At the r2SCAN-D4//ωB97X-D3(BJ) level, gaseous CuO2 (name: copper dioxide) (remark: not checked against measurements; the double hybrid and the other functionals disagree) shows an E(neutral) − E(anion) at the anion's equilibrium geometry of 3.49 eV.

At the CCSD(T)//ωB97X-D3(BJ) level, gaseous ZrEtCl (name: chloro(ethyl)zirconium) (remark: not checked against measurements) shows an E(neutral) − E(anion) at the anion's equilibrium geometry of 1.11 eV.

According to CCSD(T)//ωB97X-D3(BJ), gaseous CF3C≡CF (name: tetrafluoropropyne) (remark: not checked against measurements) has an E(neutral) − E(anion) at the anion's equilibrium geometry of 2.19 eV.

According to B2GP-PLYP-D3(BJ)//ωB97X-D3(BJ), gaseous InMe3(OMe2) (name: (dimethyl ether)trimethylindium) (remark: not checked against measurements; the ion is at best metastable) has a vertical detachment energy of the anion (weakly bound fragments) of 1.05 eV.

At the CCSD(T)//ωB97X-D3(BJ) level, gaseous TaI (name: tantalum monoiodide) (remark: not checked against measurements; includes a large, rough spin-orbit shift; probably a little low, as the bonds to iodine come out too short) shows an E(neutral) − E(anion) at the anion's equilibrium geometry of 1.99 eV.

At the ωB97M-V//ωB97X-D3(BJ) level, gaseous NbO(NH2)3 (name: triamidooxoniobium) (remark: not checked against measurements) shows an E(neutral) − E(anion) at the anion's equilibrium geometry of 1.07 eV.

According to ωB97M-V//ωB97X-D3(BJ), gaseous Ni(MeCp)2 (name: bis(methylcyclopentadienyl)nickel) (remark: not checked against measurements; the double hybrid and the other functionals disagree) has an E(neutral) − E(anion) at the anion's equilibrium geometry of 1.46 eV.

According to PBE0-D3(BJ)//ωB97X-D3(BJ), gaseous MoCl2(CO)3 (name: tricarbonyldichloromolybdenum) (remark: not checked against measurements) has an E(neutral) − E(anion) at the anion's equilibrium geometry of 3.92 eV.

According to ωB97M-V//ωB97X-D3(BJ), gaseous Rh(NH3) (name: amminerhodium) (remark: not checked against measurements; unsure, as CCSD(T) disagrees; more diffuse functions might bind the anion more; the ion is at best metastable) has an E(neutral) − E(anion) at the anion's equilibrium geometry of -0.05 eV.

According to B2GP-PLYP-D3(BJ)//ωB97X-D3(BJ), gaseous WF6(SMe2) (name: (dimethyl sulfide)hexafluorotungsten) (remark: not checked against measurements; lacks the spin-orbit correction) has a vertical detachment energy of the anion (weakly bound fragments) of 3.61 eV.

At the PBE0-D3(BJ)//ωB97X-D3(BJ) level, gaseous SiMe2Cl2 (name: dichlorodimethylsilane) (remark: not checked against measurements; the ion is at best metastable) shows an E(neutral) − E(anion) at the anion's equilibrium geometry of 2.19 eV.

According to r2SCAN-D4//ωB97X-D3(BJ), gaseous CF3CF=CHF (name: (Z)-1,2,3,3,3-pentafluoropropene) (remark: not checked against measurements; the ion is twisted about the double bond; the ion is at best metastable) has an E(neutral) − E(anion) at the anion's equilibrium geometry of 1.56 eV.

At the CCSD(T)//ωB97X-D3(BJ) level, gaseous Ru(Me-amd) (name: (N,N'-dimethylacetamidinato)ruthenium) (remark: not checked against measurements) shows an E(neutral) − E(anion) at the anion's equilibrium geometry of 0.71 eV.

At the PBE0-D3(BJ)//ωB97X-D3(BJ) level, gaseous Fe(CO)2(NO) (name: dicarbonyl(nitrosyl)iron) (remark: not checked against measurements; a ground state's spin is unsure; not a one-electron transition, so may not be a spectrum's first strong band) shows an E(neutral) − E(anion) at the anion's equilibrium geometry of 2.15 eV.

According to ωB97M-V//ωB97X-D3(BJ), gaseous ZnMe2(NCMe) (name: (acetonitrile)dimethylzinc) (remark: not checked against measurements; the ion is at best metastable) has an E(neutral) − E(anion) at the anion's equilibrium geometry of 1.37 eV.

At the CCSD(T)//ωB97X-D3(BJ) level, gaseous MnH(CO)2 (name: dicarbonylhydridomanganese) (remark: not checked against measurements; spin-contaminated) shows an E(neutral) − E(anion) at the anion's equilibrium geometry of 1.79 eV.

According to PBE0-D3(BJ)//ωB97X-D3(BJ), gaseous HfF2(NH3) (name: amminedifluorohafnium) (remark: not checked against measurements) has a vertical detachment energy of the anion (weakly bound fragments) of 1.39 eV.

According to ωB97M-V//ωB97X-D3(BJ), gaseous Ru(acac) (name: (acetylacetonato)ruthenium) (remark: not checked against measurements; not a one-electron transition, so may not be a spectrum's first strong band) has an E(neutral) − E(anion) at the anion's equilibrium geometry of 0.67 eV.

According to PBE0-D3(BJ)//ωB97X-D3(BJ), gaseous CoEt(CO)3 (name: tricarbonyl(ethyl)cobalt) (remark: not checked against measurements) has a vertical detachment energy of the rearranged anion of 2.45 eV.

According to r2SCAN-D4//ωB97X-D3(BJ), gaseous ZnO (name: zinc monoxide) (remark: not checked against measurements) has an E(neutral) − E(anion) at the anion's equilibrium geometry of 2.28 eV.

According to PBE0-D3(BJ)//ωB97X-D3(BJ), gaseous TiH2F (name: fluorodihydridotitanium) (remark: not checked against measurements; an electronic state is unsure) has an E(neutral) − E(anion) at the anion's equilibrium geometry of 1.42 eV.

At the PBE0-D3(BJ)//ωB97X-D3(BJ) level, gaseous ReH2 (name: rhenium dihydride) (remark: not checked against measurements) shows an E(neutral) − E(anion) at the anion's equilibrium geometry of 1.32 eV.

At the PBE0-D3(BJ)//ωB97X-D3(BJ) level, gaseous RuO(OH)2 (name: dihydroxooxoruthenium) (remark: not checked against measurements) shows an E(neutral) − E(anion) at the anion's equilibrium geometry of 2.08 eV.

According to CCSD(T)//ωB97X-D3(BJ), gaseous HfCl(OEt) (name: chloro(ethoxo)hafnium) (remark: not checked against measurements) has an E(neutral) − E(anion) at the anion's equilibrium geometry of 0.80 eV.